{"compound": "ordered Al0.25In0.75O", "space_group": "Amm2", "method": "rSCAN", "volume [Å³/atom]": 16.7}
{"compound": "Zr8Sc", "system": "(10-10) thin film, ~7 Å thick ({11-20} of the parent hexagonal lattice), outermost Zr replaced by Ti", "method": "PBEsol", "net magnetic moment [μB/atom]": 0.87}